Simulation summary

Crystal	System	Functional	Density of states within about 0.2 eV of the Fermi level [states/eV per atom]
LaNi3Zn2	(110)-oriented film, about 12 Å thick (on the ordered crystal's own axes), with Pt for the outermost Ni	HSE12	0.333